First-principles data

KMgMoF6 in Imma; r2SCAN+U shifted to the HSE06 gap; onset of direct absorption at 1 per μm 4.91 eV; calculated onset above band gap 1.15 eV; onset of direct absorption at 10 per μm 7.92 eV; direct absorption at 589 nm 0.00 per μm; efficiency of an ideal solar cell 0.5 μm thick by direct absorption 0.0 %
Mo2CrRbO8 in P-3, No. 147; r2SCAN+U shifted to the HSE06 gap; onset of direct absorption at 1 per μm 4.47 eV; calculated onset above band gap 0.32 eV; onset of direct absorption at 10 per μm 4.48 eV; direct absorption at 589 nm 0.00 per μm; efficiency of an ideal solar cell 0.5 μm thick by direct absorption 0.0 %
NpK3Cl6 in R-3, No. 148; r2SCAN+rVV10 shifted to the HSE06 gap; onset of direct absorption at 1 per μm 5.03 eV; calculated onset above band gap 1.21 eV; onset of direct absorption at 10 per μm 5.07 eV; direct absorption at 589 nm 0.00 per μm; efficiency of an ideal solar cell 0.5 μm thick by direct absorption 0.0 %
copper(I) iodide (CuI) in P3m1, No. 156; r2SCAN+rVV10 shifted to the HSE06 gap; onset of direct absorption at 1 per μm 3.05 eV; calculated onset above band gap 0.10 eV; onset of direct absorption at 10 per μm 3.94 eV; direct absorption at 589 nm 0.00 per μm; efficiency of an ideal solar cell 0.5 μm thick by direct absorption 4.0 %
ReCO4N3H6 in P-1, No. 2; r2SCAN+rVV10 shifted to the HSE06 gap; onset of direct absorption at 1 per μm 5.09 eV; calculated onset above band gap 0.06 eV; onset of direct absorption at 10 per μm 5.87 eV; direct absorption at 589 nm 0.00 per μm; efficiency of an ideal solar cell 0.5 μm thick by direct absorption 0.0 %
sodium indate (NaInO2) in R-3m, No. 166; r2SCAN shifted to the HSE06 gap; onset of direct absorption at 1 per μm 4.05 eV; calculated onset above band gap 0.45 eV; onset of direct absorption at 10 per μm 4.53 eV; direct absorption at 589 nm 0.00 per μm; efficiency of an ideal solar cell 0.5 μm thick by direct absorption 0.1 %
ZnTeO4 in C2/c; r2SCAN shifted to the HSE06 gap; onset of direct absorption at 1 per μm 3.65 eV; calculated onset above band gap 0.19 eV; onset of direct absorption at 10 per μm 4.77 eV; direct absorption at 589 nm 0.00 per μm; efficiency of an ideal solar cell 0.5 μm thick by direct absorption 0.8 %
NiTl3K3Br8 in R-3m, No. 166; r2SCAN+U+rVV10 shifted to the HSE06 gap; onset of direct absorption at 1 per μm 4.16 eV; calculated onset above band gap 1.05 eV; onset of direct absorption at 10 per μm 5.09 eV; direct absorption at 589 nm 0.00 per μm; efficiency of an ideal solar cell 0.5 μm thick by direct absorption 0.9 %
Ti2Al5NaO12 in Pbam, No. 55; r2SCAN shifted to the HSE06 gap; onset of direct absorption at 1 per μm 4.56 eV; calculated onset above band gap 0.06 eV; onset of direct absorption at 10 per μm 5.02 eV; direct absorption at 589 nm 0.00 per μm; efficiency of an ideal solar cell 0.5 μm thick by direct absorption 0.0 %
TlRb3Cl6 in P2_1/c, No. 14; r2SCAN+rVV10 shifted to the HSE06 gap; onset of direct absorption at 1 per μm 3.80 eV; calculated onset above band gap 0.23 eV; onset of direct absorption at 10 per μm 4.08 eV; direct absorption at 589 nm 0.00 per μm; efficiency of an ideal solar cell 0.5 μm thick by direct absorption 0.3 %
Ac2LiRbO4 in Cmcm, No. 63; r2SCAN shifted to the HSE06 gap; onset of direct absorption at 1 per μm 4.92 eV; calculated onset above band gap 0.59 eV; onset of direct absorption at 10 per μm 5.71 eV; direct absorption at 589 nm 0.00 per μm; efficiency of an ideal solar cell 0.5 μm thick by direct absorption 0.0 %
AlCeK2Si4O12 in C2/c, No. 15; r2SCAN+U shifted to the HSE06 gap; onset of direct absorption at 1 per μm 5.18 eV; calculated onset above band gap 1.61 eV; onset of direct absorption at 10 per μm 8.04 eV; direct absorption at 589 nm 0.00 per μm; efficiency of an ideal solar cell 0.5 μm thick by direct absorption 0.1 %
barium hexafluorophosphate (Ba(PF6)2) in P-4m2, No. 115; r2SCAN+rVV10 shifted to the HSE06 gap; onset of direct absorption at 1 per μm 10.96 eV; calculated onset above band gap 0.86 eV; onset of direct absorption at 10 per μm 11.31 eV; direct absorption at 589 nm 0.00 per μm; efficiency of an ideal solar cell 0.5 μm thick by direct absorption 0.0 %
C14H12ClN5 in P-1, No. 2; r2SCAN+rVV10 shifted to the HSE06 gap; onset of direct absorption at 1 per μm 4.24 eV; calculated onset above band gap 0.05 eV; onset of direct absorption at 10 per μm 4.26 eV; direct absorption at 589 nm 0.00 per μm; efficiency of an ideal solar cell 0.5 μm thick by direct absorption 0.0 %
K3InC12O12F18 in P-3; r2SCAN shifted to the HSE06 gap; onset of direct absorption at 1 per μm 6.91 eV; calculated onset above band gap 0.04 eV; onset of direct absorption at 10 per μm 7.52 eV; direct absorption at 589 nm 0.00 per μm; efficiency of an ideal solar cell 0.5 μm thick by direct absorption 0.0 %
C10H18CdN4O8 in C2/m, No. 12; r2SCAN+rVV10 shifted to the HSE06 gap; onset of direct absorption at 1 per μm 5.55 eV; calculated onset above band gap 0.10 eV; onset of direct absorption at 10 per μm 5.59 eV; direct absorption at 589 nm 0.00 per μm; efficiency of an ideal solar cell 0.5 μm thick by direct absorption 0.0 %